Q: What does OFR2 give for Ta5Cr4 (I4/mmm) (on the lattice of Ta5W4)?
A: The DOS near E_F (about ±0.2 eV) is 1.052 states/eV per atom.

Task: estimate the r2SCAN result for Co2Pd4Ni3 (C2/m).
Answer: DOS near E_F (about ±0.2 eV) 0.854 states/eV per atom, spin polarization near E_F -70.67 % and max. atomic spin moment m_s 2.103 μ_B